DFT results

NiFe₇ (space group Pmmm, No. 47) | OFR2 (remark: doubtful: it includes the strain energy of another functional's geometry) | energy of formation: 0.02 eV per atom
Sr3TiPbO7 (space group I4mm) | HSE06 | energy of formation: -2.48 eV per atom
Mn₂Au₇ (space group P3̄1m, No. 162) | SevenNet-l3i5 (machine-learned potential) (remark: not the ground state) | energy of formation: 0.04 eV per atom
SeO₂Br₂ (space group P4/mmm, No. 123) | PBEsol | energy of formation: -0.10 eV per atom
KTlBiH (space group P3m1) | PBEsol | energy of formation: -0.10 eV per atom
Nb6AlGa (space group Pm-3) | r2SCAN | energy of formation: -0.24 eV per atom
YSr₂O₃ (space group P3̄m1, No. 164), P3̄m1-ordered, unlike-pair fraction 17% | PBEsol | energy of formation: -2.84 eV per atom
C18H15ClF3NO (space group P1) | r²SCAN+D3(BJ) | energy of formation: -0.31 eV per atom
Bi₂PbS₄ (space group R3̄m, No. 166) | r2SCAN (remark: doubtful: it includes the strain energy of another functional's geometry) | energy of formation: -0.49 eV per atom
Ta₂MgBa₃S₉ (space group P3̄m1, No. 164) | MACE-MPA-0 (machine-learned potential) | energy of formation: -1.47 eV per atom
ZnLiNaS₂ (space group P3m1, No. 156) | SevenNet-0+D3(BJ) (machine-learned potential) | energy of formation: -1.18 eV per atom
Li2ReI6 (space group P-31m) | LDA (remark: not the ground state; doubtful: it includes the strain energy of another functional's geometry) | energy of formation: -0.81 eV per atom
LiAu₂Sb (space group P4/mmm, No. 123) | HSE06 (remark: doubtful: it includes the strain energy of another functional's geometry) | energy of formation: -0.23 eV per atom
PtAg₉ (space group Pmmm, No. 47) | PBEsol | energy of formation: 0.01 eV per atom
MnMg₆As₂ (space group P6̄2m, No. 189), P6̄2m-ordered, unlike-pair fraction 42% | PBEsol (remark: not the ground state) | energy of formation: -0.12 eV per atom
InSbTe₃ (space group Cmm2, No. 35) | PET-MAD-S 1.6 (machine-learned potential) (remark: doubtful: it includes the strain energy of another functional's geometry) | energy of formation: -0.26 eV per atom
Hf5Hg4Al (space group P4/mmm) | r2SCAN | energy of formation: -0.15 eV per atom
Bi4As2Se3 (space group P-3m1) | rev-vdW-DF2 | energy of formation: -0.20 eV per atom
In7GaP2As6 (space group Pmm2) | PBEsol | energy of formation: -0.20 eV per atom
In₂Ga₂Co₃ (space group R3̄m, No. 166) | r2SCAN | energy of formation: 0.08 eV per atom
LiInO₂ (lithium indium oxide) (space group R3̄m, No. 166) | LDA | energy of formation: -1.87 eV per atom
Zn₃CdSe₂Te₂ (space group R3m, No. 160) | LDA (remark: doubtful: it includes the strain energy of another functional's geometry) | energy of formation: -0.37 eV per atom
ReWS₄ (space group P3̄m1, No. 164) | PET-OMat-S (machine-learned potential) (remark: doubtful: it includes the strain energy of another functional's geometry) | energy of formation: -0.54 eV per atom
PdZrSc₂ (space group P4/mmm, No. 123) | HSE06 (remark: doubtful: it includes the strain energy of another functional's geometry) | energy of formation: -0.50 eV per atom
CsZnAlP2 (space group C2/m) | r2SCAN | energy of formation: -0.61 eV per atom
W₇Ge (space group I4/mmm, No. 139) | SOGGA11 (remark: doubtful: it includes the strain energy of another functional's geometry) | energy of formation: 0.15 eV per atom
CrCoSc₂O₆ (space group R3̄, No. 148) | PBEsol | energy of formation: -2.49 eV per atom
YNiAl4Sn2 (space group R-3m) | PET-OMat-S (machine-learned potential) | energy of formation: -0.33 eV per atom
CrN2 (space group P-6m2) | PBEsol | energy of formation: -0.57 eV per atom
NbTi₃Li₂O₈ (space group P4₃32, No. 212) | r2SCAN | energy of formation: -2.95 eV per atom
Mo₅Nb₄Al (space group P4/mmm, No. 123) | HSE06 (remark: doubtful: it includes the strain energy of another functional's geometry) | energy of formation: -0.11 eV per atom
Ag5Al2 (space group C2/c) | AM05 (remark: doubtful: it includes the strain energy of another functional's geometry) | energy of formation: -0.10 eV per atom